compound; symmetry; case; functional; quadrupole coupling constant of ⁶⁷Zn [MHz]; Voronoi spin population of the atom [electrons]
wurtzite ZnO; P63mc; Mo on Zn's site, charge +2, spin 1, about C3v symmetry, nucleus: Zn with 4 O at 1.96 to 2.03 Å, 3.45 Å from the atom with the most spin, mean of 3 alike; DD-PBE0 on HSE06 geometries; 7.76; 0.005